Simulation summary

formula; system; theory; remark; SD of E_form over sites (charge state +1) [eV]
H_O in a-InGaZnO₄ (cooling rate 3 K/ps); EF at the conduction band edge, referenced to half the total energies of O₂ and H₂; HSE06 (relaxed in HSE06); "a learned potential made the glass; not checked against measurements"; 0.43